Simulation summary

[LAK on r²SCAN geometries] amorphous In-Zn oxide (In:Zn = 2:1), O atom (bonded to 4 In; 2.48 Å from the defect) at an O vacancy (charge 0; the missing O was bonded to 3 In and 1 Zn; nearest metals In at 1.6 Å, Zn at 1.8 Å, In at 2.0 Å, In at 2.9 Å and In at 3.7 Å) (remark: such values missed their lab check; a learned potential made the glass; includes a lasting rearrangement of the glass): C_Q(¹⁷O) = -1.85 MHz
[DFT-r2SCAN] amorphous InGaZnO4 (cooled at 3 K/ps), O atom (bonded to 1 In, 1 Ga and 2 Zn; to 2 In, 1 Ga and 1 Zn without the defect; 2.62 Å from the defect) at an O vacancy holding two H (charge 0; as two H on metals; the missing O was bonded to 2 In and 2 Zn; nearest metals In at 2.0 Å, Zn at 2.0 Å, Zn at 2.2 Å, In at 2.7 Å and Ga at 3.3 Å) (remark: such values missed their lab check; a learned potential made the glass): C_Q(¹⁷O) = 3.75 MHz, ηQ = 0.74
[HSE06 on r²SCAN geometries] amorphous Ga-Zn-O with Ga:Zn = 2:1, O atom (bonded to 2 Ga and 1 Zn at 1.81 to 1.96 Å), pristine structure from quench run 3 (remark: such values missed their lab check; a learned potential made the glass): C_Q(¹⁷O) = 5.04 MHz
[HSE06 on r²SCAN geometries] amorphous In-Zn-O with In:Zn = 1:2, O atom (bonded to 2 In and 2 Zn; 3.27 Å from the defect) at an O vacancy (charge 0; the missing O was bonded to 4 Zn; nearest metals Zn at 1.6 Å, Zn at 1.7 Å, Zn at 1.8 Å, Zn at 2.4 Å and Zn at 3.4 Å) (remark: such values missed their lab check; a learned potential made the glass): C_Q(¹⁷O) = 1.92 MHz
[LAK on r²SCAN geometries] amorphous In-Ga-O with In:Ga = 1:5, O atom (bonded to 3 Ga; 3.18 Å from the defect) at an O vacancy (charge 0; the missing O was bonded to 3 Ga; nearest metals Ga at 1.4 Å, Ga at 1.7 Å, Ga at 2.1 Å, Ga at 3.1 Å and Ga at 3.6 Å) (remark: such values missed their lab check; a learned potential made the glass): C_Q(¹⁷O) = 2.47 MHz
[LAK on r²SCAN geometries] amorphous In-Ga-O with In:Ga = 1:2, O atom (bonded to 4 In; 3.44 Å from the defect) at an O vacancy (charge +2; the missing O was bonded to 2 In and 1 Ga; nearest metals In at 2.2 Å, In at 2.3 Å, Ga at 2.8 Å, Ga at 3.3 Å and Ga at 3.5 Å) (remark: such values missed their lab check; a learned potential made the glass; includes a lasting rearrangement of the glass): C_Q(¹⁷O) = 4.55 MHz
[HSE06 on r²SCAN geometries] amorphous In-Ga-O with In:Ga = 1:1, O atom (bonded to 1 In and 2 Ga; 2.63 Å from the defect) at interstitial H (charge -1; as H on metal; nearest metals In at 1.7 Å, Ga at 2.7 Å, In at 2.8 Å, Ga at 2.8 Å and Ga at 3.4 Å) (remark: such values missed their lab check; a learned potential made the glass; usually not the lowest form at this charge): C_Q(¹⁷O) = 4.68 MHz
[DFT-r2SCAN] In-Ga-Zn oxide (amorphous, 2:1:1 metal atomic ratio), O atom (bonded to 2 In and 2 Zn; 3.15 Å from the defect) at an O vacancy (charge 0; the missing O was bonded to 1 In and 2 Ga; nearest metals Ga at 1.1 Å, Ga at 1.7 Å, In at 2.6 Å, In at 3.0 Å and Zn at 3.3 Å) (remark: such values missed their lab check; a learned potential made the glass): C_Q(¹⁷O) = 3.73 MHz, ηQ = 0.59
[DFT-r2SCAN] In-Ga-Zn oxide (amorphous, 5:1:6 metal atomic ratio), O atom (bonded to 1 In and 3 Zn; 3.49 Å from the defect) (the higher in coupling of 2 such) at an O vacancy with one H 3.7 Å away (charge -1; as H on metal; the missing O was bonded to 2 In and 2 Zn; the metals nearest to the vacant site are Zn at 1.8 Å, In at 2.0 Å, Zn at 2.3 Å, In at 2.7 Å and In at 3.4 Å) (remark: such values missed their lab check; a learned potential made the glass; it may ionize in a larger cell; metals trap two of the electrons, and in HSE06 such forms are almost never as stable as charge +1): C_Q(¹⁷O) = 2.95 MHz, ηQ = 0.64
[DFT-r2SCAN] amorphous Ga2O3, O atom (bonded to 3 Ga; 3.40 Å from the defect) at an O vacancy (charge +2; the missing O was bonded to 3 Ga; nearest metals Ga at 1.6 Å, Ga at 2.0 Å, Ga at 2.1 Å, Ga at 3.6 Å and Ga at 3.6 Å) (remark: such values missed their lab check; a learned potential made the glass; includes a lasting rearrangement of the glass): C_Q(¹⁷O) = 4.67 MHz, ηQ = 0.89
[LAK on r²SCAN geometries] amorphous In-Ga-O with In:Ga = 2:1, O atom (bonded to 3 Ga; 3.50 Å from the defect) at interstitial H (charge +1; as a hydroxyl; nearest metals In at 2.4 Å, In at 2.4 Å, In at 3.0 Å, Ga at 3.1 Å and Ga at 3.1 Å) (remark: such values missed their lab check; a learned potential made the glass): C_Q(¹⁷O) = 6.61 MHz
[LAK on r²SCAN geometries] amorphous In-Ga-O with In:Ga = 3:1, O atom (bonded to 2 In and 1 Ga; to 3 In and 1 Ga without the defect; 2.52 Å from the defect) at an O vacancy with one H 3.7 Å away (charge -1; as H on metal; the missing O was bonded to 2 In and 1 Ga; the metals nearest to the vacant site are In at 2.0 Å, In at 2.0 Å, In at 3.4 Å, In at 3.4 Å and In at 3.5 Å) (remark: such values missed their lab check; a learned potential made the glass; metals trap two of the electrons, and in HSE06 such forms are almost never as stable as charge +1): C_Q(¹⁷O) = 3.24 MHz